Formula	Symmetry	Case	Method	Remark	Conduction-band effective mass [m₀]
Sc3InAl2N6	Cm	+0.75% biaxial strain in the (001) plane	r2SCAN+D3(BJ)	-	0.50
Li4NCl	R-3m	-3% biaxial strain in the (0001) plane	GLLB-SC	-	0.48
barium aluminum tantalate	P4/mmm	-	PBE	-	0.44
CdZnGe2O6	R3	-	WC	-	0.21
Al3BP4	Cm	-	PBEsol	-	0.32
MgCdIn4Se8	F-43m	-	PBEsol+D3(BJ)	-	0.05
WS2	P63/mmc	+3.6% biaxial strain in the (0001) plane	LDA	-	0.41
Ce2TiO6	P-3m1	-	PBEsol	doubtful	3.92
MgSn2TeO6	Fm-3m	-	r2SCAN	-	0.31
Li4OS	P-43m	-	r2SCAN	-	0.46
BaAl2HfO6	P2_1/m	-	PBEsol	doubtful	0.70
MgZn3S2Se2	P3m1	at 4 GPa	GLLB-SC	-	0.20